DFT results

formula; case; theory; remark; Co-C distance to the leaving ligand in the reactant [Å]; total Wiberg-Mayer bond order to the leaving ligand; relaxed force constant of the bond that breaks [N/m]; Bader charge on the leaving ligand in the reactant [e]; electronic dissociation energy to unrelaxed fragments [kJ/mol]
gas-phase reaction CoCp(CO)(PF3) → CoCp(PF3) + CO; -; PBE0-D3(BJ); -; 1.719; 0.99; 366; -0.20; 175
gas-phase reaction CoCp(CO)(thf) → CoCp(thf) + CO; thf: tetrahydrofuran; PBE0-D3(BJ); a ground state's spin is unsure; 1.780; 0.97; 277; -0.30; 197
gas-phase reaction CoI(CO)4 → CoI(CO)3 + CO; -; PBE0-D3(BJ); -; 1.805; 0.62; 209; -0.09; 164